Simulation summary

[DFT-r2SCAN] Sr3Pd2Bi3 (Cmcm, No. 63): crystal density = 7.88 g/cm3, energy above the convex hull of competing phases = 8 meV/atom, energy of cohesion = 3.42 eV per atom, Fermi-level density of states = 0.33 per eV per atom
[DFT-r2SCAN] B2 PdCu: shear modulus μ = 49.9 GPa, elastic modulus = 137 GPa
[DFT-r2SCAN] Sr2Sn (Pnma, No. 62): net magnetic moment μ = 0.0 Bohr magnetons per atom
[r2SCAN+rVV10] La6WO12 (R-3, No. 148): crystal density = 6.66 g/cm3, energy above the convex hull of competing phases = -8 meV/atom, energy of cohesion = 7.12 eV per atom